{"formula": "SrAgZn2In", "sg": "Imm2", "case": "(100) surface, 4.3 Å film", "xc": "PBEsol", "vacuum work function [eV]": 3.44}
{"formula": "YbAuSb", "case": "(10-10) film, ≈8 Å thick, Au → Pd substitution at the outermost Au sites", "xc": "r2SCAN", "vacuum work function [eV]": 4.75}